compound & system & method & shortest Ru-Ru bond length in the cluster [Å] & shortest adsorbate–O(surface) distance [Å] & overall charge state of the cluster from Bader charge analysis [e] & net Hirshfeld spin moment of the cluster [μB] & adhesion energy relative to the free cluster frozen in its supported geometry (positive = bound) [eV] \\
\hline
Ru_6/m-HfO$_{2}$($\bar{1}$11) (clean surface) & energetically preferred flat adsorption geometry & r²SCAN+rVV10 & 2.24 & 2.00 & 0.27 & 0.1 & 8.11 \\